Simulation summary

With PBEsol on rescaled r²SCAN geometries, we obtain for the substitutional-interstitial Si-H pair (Si on the Cu site) in copper (Cu) (Fm3̄m, cubic) (supercell of 108 sites, pair distance 3.99 Å, 1 shared host neighbour, H with 6 neighbouring Cu) (remark: not checked against measurements) a pair binding energy (positive when binding is favorable) of -0.007 eV.
With RPBE on r²SCAN+rVV10 geometries, we obtain for a single Ag atom on free-standing graphene with a three-atom vacancy (remark: the same calculation in r2SCAN+rVV10 missed its lab check) an E_sheet + E_free atom − E_sheet+atom at the most stable site of 1.66 eV, a penetration transition-state energy vs. free atom of -1.30 eV, a relative energy of the deepest site (zero: adatom on pristine sheet) of -1.90 eV and an energy of the penetration transition state referenced to the adatom on the pristine sheet of -1.54 eV.
With rev-vdW-DF2 on r²SCAN+rVV10 geometries, we obtain for one Ir atom on free-standing graphene with a single C vacancy, at 4% biaxial tension (remark: the same calculation in r2SCAN+rVV10 missed its lab check) an E_sheet + E_free atom − E_sheet+atom at the most stable site of 10.53 eV, a penetration transition-state energy vs. free atom of -8.88 eV, a relative energy of the deepest site (zero: adatom on pristine sheet) of -8.70 eV and an energy of the penetration transition state referenced to the adatom on the pristine sheet of -7.05 eV.
With HSE06+rVV10 on r²SCAN+rVV10 geometries, we obtain for one Ru atom on a free-standing 1H-WSe₂ sheet with an isolated W vacancy (remark: the same calculation in r2SCAN+rVV10 missed its lab check) an E_sheet + E_free atom − E_sheet+atom at the most stable site of 10.40 eV and a relative energy of the deepest site (zero: adatom on pristine sheet) of -8.46 eV.